{"formula": "(100)-oriented MgCdSSe surface", "sg": "Pmn2₁", "case": "6.2 Å film", "xc": "PET-OMAD-S+D3(BJ) (machine-learned potential)", "surface energy γ [J/m²]": 0.67}
{"formula": "V₁₂ZnHg₃N₂", "sg": "I4mm", "xc": "SevenNet-0 (machine-learned potential)", "incompressibility [GPa]": 165}
{"formula": "Ta₁₁Ru", "sg": "Immm", "xc": "r²SCAN+SOC", "N(E) within ~0.4 eV of EF [states/eV per atom]": 1.031}
{"formula": "Ti2Nb2Mo2CoCu", "sg": "P-4m2", "xc": "PBEsol", "N(E) within ~0.4 eV of EF [states/eV per atom]": 0.873, "degree of spin polarisation around EF [%]": 1.71, "max. atomic spin moment ms [μB]": 0.470, "ΔH_mix relative to TiNbMoCo (F4̄3m) and TiNbMoCu (F4̄3m) [meV/atom]": 13.41}
{"formula": "RbKAgP", "sg": "Amm2", "case": "Sr_Rb, 1 in 8", "xc": "optB88-vdW", "calculated largest gap near EF [eV]": 1.155, "calculated E_gap (HOMO-LUMO) [eV]": 0.000}
{"formula": "InGa₃P₃As", "sg": "R3m", "xc": "r²SCAN+D4", "volume [A^3/atom]": 21.9}
{"formula": "Ca₂AuZn₄Si₃", "sg": "P4̄m2", "case": "Zr_Ca, 1 in 8", "xc": "r2SCAN", "N(E) within ~0.4 eV of EF [states/eV per atom]": 0.244}
{"formula": "(100)-oriented Y₂ZrP₃ surface", "sg": "I4/mmm", "case": "9.7 Å film", "xc": "vdW-DF3-opt1", "E_vac − EF [eV]": 3.86}
{"formula": "(010)-oriented MgZr₃Pt₂PdAl₂ surface", "sg": "Amm2", "case": "18.6 Å film", "xc": "r2SCAN", "E_vac − EF [eV]": 3.86}
{"formula": "wolfram (W)", "case": "Cd_W, 1 in 32", "xc": "HSE06", "N(E) within ~0.4 eV of EF [states/eV per atom]": 0.300}
{"formula": "Mg₃Cd₂Zn₃Se₈", "sg": "Pm", "case": "Hg_Zn (site 2 of 3), 1 in 6", "xc": "optB88-vdW", "remark": "doubtful: it includes the strain energy of another functional's geometry", "ΔE_sub [eV]": 1.12}
{"formula": "monoclinic indium orthovanadate", "sg": "C2/m", "case": "Cd_In (site 1 of 2), 1 in 4", "xc": "AM05", "total magnetic moment per cell [μB]": 1, "max. atomic spin moment ms [μB]": 0.314}
{"formula": "Ti2MoCu", "sg": "Fm-3m", "xc": "LDA", "N(E) within ~0.4 eV of EF [states/eV per atom]": 0.814}
{"formula": "ZrPt4S5Se5", "sg": "Cm", "case": "sheet, 1 layer", "xc": "r²SCAN+D3(BJ)-ATM", "cleaving energy [J/m²]": 0.28}
{"formula": "CaYPt4Sn2", "sg": "P-6m2", "case": "Au substituting for Pt (next to 3 Ca, 4 Pt, 3 Sn and 1 Y), 1 in 16", "xc": "r2SCAN", "N(E) within ~0.4 eV of EF [states/eV per atom]": 0.441}
{"formula": "Y₂ZrCo₂", "sg": "Immm", "xc": "PBEsol", "formation energy from the elements [eV/atom]": -0.22}
{"formula": "Rh14CuAl", "sg": "P4/mmm", "xc": "N12", "N(E) within ~0.4 eV of EF [states/eV per atom]": 1.356}
{"formula": "La₂AlInO₂", "sg": "P4mm", "xc": "vdW-DF-C09", "remark": "doubtful: it includes the strain energy of another functional's geometry", "ΔH_mix relative to LaInO (P4/nmm) and LaAlO (P4/nmm) [meV/atom]": 3.387}
{"formula": "(112̄0)-oriented CoCu₃In₆ surface", "sg": "P3m1", "case": "4.5 Å film", "xc": "PBEsol", "E_vac − EF [eV]": 4.28}
{"formula": "Au₂BrI", "sg": "P4₂cm", "case": "atomically thin sheet, 2 layers", "xc": "rVV10", "remark": "doubtful", "valence band maximum below the vacuum level [eV]": 4.55}
{"formula": "AlAsS4", "sg": "I-4", "xc": "MVS", "remark": "doubtful", "hole effective mass (harmonic mean over directions) [m0]": 1.402}
{"formula": "Bi2Te3-type indium sesquitelluride", "sg": "R3̄m", "case": "Al_In, 1 in 14", "xc": "LDA", "N(E) within ~0.4 eV of EF [states/eV per atom]": 0.385}
{"formula": "Sn₃Ge₆Si₁₄P", "sg": "P1", "case": "middle pair", "xc": "vdW-DF2", "remark": "doubtful: it includes the strain energy of another functional's geometry", "binding energy Eb of the defect pair (negative for attraction) [eV]": 0.497}
{"formula": "Mo₂Ir₅Pt", "sg": "Amm2", "xc": "LDA", "remark": "doubtful: it includes the strain energy of another functional's geometry", "ΔH_mix relative to MoIr₃ (P63/mmc) and MoPt₃ (P63/mmc) [meV/atom]": 28.82}